Simulation summary

At the G0W0@r2SCAN (with r2SCAN's spin-orbit coupling added) level, α-La₂W₂O₉ shows a theoretical minimum direct band gap (G0W0+SOC) of 4.85 eV and a theoretical offset of the smallest direct gap above the band gap in G0W0 with SOC of 0.00 eV.
According to G0W0@r2SCAN (with r2SCAN's spin-orbit coupling added), B2 Ba1 Hf1 O6 (space group R3̄, rhombohedral) has a theoretical minimum direct band gap (G0W0+SOC) of 7.74 eV and a theoretical offset of the smallest direct gap above the band gap in G0W0 with SOC of 0.00 eV.
At the G0W0@r2SCAN (with r2SCAN's spin-orbit coupling added) level, Rh1 S1 Sn1 (space group P2₁/c, monoclinic) shows a theoretical minimum direct band gap (G0W0+SOC) of 0.76 eV and a theoretical offset of the smallest direct gap above the band gap in G0W0 with SOC of 0.20 eV.
At the G0W0@r2SCAN (with r2SCAN's spin-orbit coupling added) level, Sb2TeSe2 (space group R-3m) shows a theoretical minimum direct band gap (G0W0+SOC) of 0.40 eV and a theoretical offset of the smallest direct gap above the band gap in G0W0 with SOC of 0.00 eV.
According to G0W0@r2SCAN (with r2SCAN's spin-orbit coupling added), SrWN3 (space group P1) has a theoretical minimum direct band gap (G0W0+SOC) of 2.24 eV and a theoretical offset of the smallest direct gap above the band gap in G0W0 with SOC of 0.28 eV.
According to G0W0@r2SCAN (with r2SCAN's spin-orbit coupling added), Cu2 Hg1 S2 Se2 Si1 (space group C2, monoclinic) has a theoretical minimum direct band gap (G0W0+SOC) of 0.78 eV and a theoretical offset of the smallest direct gap above the band gap in G0W0 with SOC of 0.00 eV.
According to G0W0@r2SCAN (with r2SCAN's spin-orbit coupling added), Li2 Pb2 S3 (space group R3̄m, rhombohedral) has a theoretical minimum direct band gap (G0W0+SOC) of 1.59 eV and a theoretical offset of the smallest direct gap above the band gap in G0W0 with SOC of 0.00 eV.
At the G0W0@r2SCAN (with r2SCAN's spin-orbit coupling added) level, Bi3InS6 (space group P21/m) shows a theoretical minimum direct band gap (G0W0+SOC) of 1.87 eV and a theoretical offset of the smallest direct gap above the band gap in G0W0 with SOC of 0.12 eV.
According to G0W0@r2SCAN (with r2SCAN's spin-orbit coupling added), F4 Sn1 Zn1 (space group C2, monoclinic) has a theoretical minimum direct band gap (G0W0+SOC) of 6.04 eV and a theoretical offset of the smallest direct gap above the band gap in G0W0 with SOC of 0.00 eV.
According to G0W0@r2SCAN (with r2SCAN's spin-orbit coupling added), B1 Ba1 S3 (space group P2₁/c, monoclinic) has a theoretical minimum direct band gap (G0W0+SOC) of 4.60 eV and a theoretical offset of the smallest direct gap above the band gap in G0W0 with SOC of 0.09 eV.
At the G0W0@r2SCAN (with r2SCAN's spin-orbit coupling added) level, As3 Ga2 In1 (space group Cc, monoclinic) shows a theoretical minimum direct band gap (G0W0+SOC) of 0.92 eV and a theoretical offset of the smallest direct gap above the band gap in G0W0 with SOC of 0.00 eV.
At the G0W0@r2SCAN (with r2SCAN's spin-orbit coupling added) level, Al1 As1 Se3 (space group P2₁, monoclinic) shows a theoretical minimum direct band gap (G0W0+SOC) of 2.44 eV and a theoretical offset of the smallest direct gap above the band gap in G0W0 with SOC of 0.07 eV.
According to G0W0@r2SCAN, Al2 Mg1 N4 Si1 (space group I4̄2m, tetragonal) has a theoretical minimum direct band gap (G0W0+SOC) of 5.51 eV and a theoretical offset of the smallest direct gap above the band gap in G0W0 with SOC of 0.23 eV.
According to G0W0@r2SCAN (with r2SCAN's spin-orbit coupling added), Ge4 Se3 Te1 (space group Pmn2₁, orthorhombic) has a theoretical minimum direct band gap (G0W0+SOC) of 0.87 eV and a theoretical offset of the smallest direct gap above the band gap in G0W0 with SOC of 0.09 eV.
At the G0W0@r2SCAN (with r2SCAN's spin-orbit coupling added) level, PbLa2Te4 (space group I-42d) shows a theoretical minimum direct band gap (G0W0+SOC) of 1.42 eV and a theoretical offset of the smallest direct gap above the band gap in G0W0 with SOC of 0.00 eV.
At the G0W0@r2SCAN (with r2SCAN's spin-orbit coupling added) level, Al2 Ba1 O8 Ti2 (space group C2/c, monoclinic) shows a theoretical minimum direct band gap (G0W0+SOC) of 7.49 eV and a theoretical offset of the smallest direct gap above the band gap in G0W0 with SOC of 0.03 eV.
According to G0W0@r2SCAN (with r2SCAN's spin-orbit coupling added), barium carbonate (space group R3m, rhombohedral) has a theoretical minimum direct band gap (G0W0+SOC) of 7.92 eV and a theoretical offset of the smallest direct gap above the band gap in G0W0 with SOC of 0.18 eV.
At the G0W0@r2SCAN (with r2SCAN's spin-orbit coupling added) level, LiInO2 (space group I41/amd) shows a theoretical minimum direct band gap (G0W0+SOC) of 4.57 eV and a theoretical offset of the smallest direct gap above the band gap in G0W0 with SOC of 0.64 eV.
According to G0W0@r2SCAN (with r2SCAN's spin-orbit coupling added), MgTe (space group F-43m) has a theoretical minimum direct band gap (G0W0+SOC) of 3.91 eV and a theoretical offset of the smallest direct gap above the band gap in G0W0 with SOC of 0.00 eV.
At the G0W0@r2SCAN (with r2SCAN's spin-orbit coupling added) level, In2 S3 Si1 (space group P1̄, triclinic) shows a theoretical minimum direct band gap (G0W0+SOC) of 2.61 eV and a theoretical offset of the smallest direct gap above the band gap in G0W0 with SOC of 0.22 eV.
At the G0W0@r2SCAN (with r2SCAN's spin-orbit coupling added) level, Na2 Se3 Zn2 (space group C2/c, monoclinic) shows a theoretical minimum direct band gap (G0W0+SOC) of 3.14 eV and a theoretical offset of the smallest direct gap above the band gap in G0W0 with SOC of 0.00 eV.
At the G0W0@r2SCAN (with r2SCAN's spin-orbit coupling added) level, Al1 Ga3 P4 (space group I4̄2m, tetragonal) shows a theoretical minimum direct band gap (G0W0+SOC) of 2.47 eV and a theoretical offset of the smallest direct gap above the band gap in G0W0 with SOC of 0.04 eV.
According to G0W0@r2SCAN (with r2SCAN's spin-orbit coupling added), SrAg2SiS4 (space group I222) has a theoretical minimum direct band gap (G0W0+SOC) of 2.48 eV and a theoretical offset of the smallest direct gap above the band gap in G0W0 with SOC of 0.58 eV.
At the G0W0@r2SCAN (with r2SCAN's spin-orbit coupling added) level, Ag2 Mg1 S4 Si1 (space group Pc, monoclinic) shows a theoretical minimum direct band gap (G0W0+SOC) of 3.54 eV and a theoretical offset of the smallest direct gap above the band gap in G0W0 with SOC of 0.12 eV.
At the G0W0@r2SCAN (with r2SCAN's spin-orbit coupling added) level, Hg1 Mg2 S3 (space group Fdd2, orthorhombic) shows a theoretical minimum direct band gap (G0W0+SOC) of 3.24 eV and a theoretical offset of the smallest direct gap above the band gap in G0W0 with SOC of 0.00 eV.
According to G0W0@r2SCAN (with r2SCAN's spin-orbit coupling added), Ag1 La1 O4 Ti1 (space group P4/nmm, tetragonal) has a theoretical minimum direct band gap (G0W0+SOC) of 3.54 eV and a theoretical offset of the smallest direct gap above the band gap in G0W0 with SOC of 0.38 eV.
According to G0W0@r2SCAN (with r2SCAN's spin-orbit coupling added), Ba1 Ga2 Se4 (space group Cccm, orthorhombic) has a theoretical minimum direct band gap (G0W0+SOC) of 3.49 eV and a theoretical offset of the smallest direct gap above the band gap in G0W0 with SOC of 0.20 eV.
According to G0W0@r2SCAN (with r2SCAN's spin-orbit coupling added), actinium oxychloride (space group P4/nmm, tetragonal) has a theoretical minimum direct band gap (G0W0+SOC) of 6.45 eV and a theoretical offset of the smallest direct gap above the band gap in G0W0 with SOC of 0.06 eV.
At the G0W0@r2SCAN (with r2SCAN's spin-orbit coupling added) level, Br4 Ca1 Cs2 (space group I4/mmm, tetragonal) shows a theoretical minimum direct band gap (G0W0+SOC) of 7.19 eV and a theoretical offset of the smallest direct gap above the band gap in G0W0 with SOC of 0.00 eV.
At the G0W0@r2SCAN (with r2SCAN's spin-orbit coupling added) level, hexagonal zinc telluride (space group P6₃mc, hexagonal) shows a theoretical minimum direct band gap (G0W0+SOC) of 2.34 eV and a theoretical offset of the smallest direct gap above the band gap in G0W0 with SOC of 0.00 eV.
According to G0W0@r2SCAN (with r2SCAN's spin-orbit coupling added), Cd3 In2 Se6 (space group R3, rhombohedral) has a theoretical minimum direct band gap (G0W0+SOC) of 1.84 eV and a theoretical offset of the smallest direct gap above the band gap in G0W0 with SOC of 0.00 eV.
According to G0W0@r2SCAN, Na₂HPO₃·5H₂O (space group Pmn2₁, orthorhombic) has a theoretical minimum direct band gap (G0W0+SOC) of 9.08 eV and a theoretical offset of the smallest direct gap above the band gap in G0W0 with SOC of 0.07 eV.